We ran PBEsol on MgCu4Sn-type MgYNi4 and found that its lowest optical-branch frequency at the BZ center (negative for an imaginary mode) is 147.1 cm⁻¹.

When tetragonal KLiO (I4/mmm, tetragonal) is calculated with PBEsol (remark: without LO-TO splitting), the highest-frequency Γ mode without LO–TO splitting is 772 cm⁻¹.